Computed values

We ran r2SCAN on amorphous indium silicon zinc oxide (In:Si:Zn = 3:1:2 in atomic ratio) with interstitial hydrogen (charge -1, hydroxyl O bonded to In at 2.16, 2.23 and 2.63 Å, next O at 2.57 Å from H) (remark: a learned potential made the glass; this method's wavenumbers just missed their lab check) and found that its harmonic O-H stretch wavenumber is 3684 cm-1, its O-H bond length is 0.969 Å and its Bader charge of H is 0.55 e.